Calculated properties

At the DFT (PBEsol) level, AlN2Sc [R3m] (under biaxial strain of +3% in the (0001) plane) shows an E(ε) − E(0) of 21.07 meV per atom and a mean in-plane stress (negative in compression) of 8.828 GPa.

At the GFN1-xTB (tight binding) level, wurtzite GeSi (under biaxial strain of -2.4% in the (0001) plane) shows an E(ε) − E(0) of 14.57 meV per atom and a mean in-plane stress (negative in compression) of -4.359 GPa.

According to DFT (PBEsol), MgAl2O4 [Cmcm] (+1.5% uniaxial strain along [100]) has an E(ε) − E(0) of 2.666 meV per atom and an axial stress under uniaxial loading (tensile positive) of 6.544 GPa.

According to r2SCAN meta-GGA, F6PdSr [Fm-3m] (under biaxial strain of +3% in the (001) plane) has an E(ε) − E(0) of 13.59 meV per atom and a mean in-plane stress (negative in compression) of 3.268 GPa.